formula & symmetry & case & method & result \\
\hline
Si2CGe (1 0 0) surface & Pmn21 & 12.4-Å-thick slab & vdW-DF-C09 & VBM depth below vacuum 4.9 eV \\
hafnium trialuminide & Fmmm & - & SevenNet-0 (machine-learned potential) & volume per atom 17 Å³/atom \\